DFT results

Crystal  Space group  System  Theory  Remark  Voronoi spin population of the atom [electrons]
HfO2  Pca21  Sr on Hf's site, charge -1, spin 1/2, about C1 symmetry, nucleus: Hf with 7 O at 2.01 to 2.32 Å, 2.08 Å from the atom with the most spin  PBEsol on HSE06 geometries  this charge is never the stable one; the electron may be partly the host's own  -0.007